- shorted FeCAP made of (001)-oriented Pca21 Hf₀.₅Zr₀.₅O₂ and Zr(0001) electrodes, 8 cation planes thick, ordered alloy, hcp Zr strained to fit the film, abrupt single-domain model, polarization counted from cubic fluorite, polarized from bottom to top, with one O moved from the film's outermost layer into the electrode at the top interface, one per 79 Å², neutral cell: r2SCAN+rVV10 (remark: not checked against measurements; the electrode is strained by up to 6.6%; an electrode reconstructed) number of electrons donated by the defect to the bottom electrode's own atoms (Bader analysis) -0.02, defect-induced Bader electron gain of the top electrode's own atoms -0.99, Bader charge of the shifted O atom -1.49 e, depth of the moved O inside the electrode, from its first metal plane 1.06 Å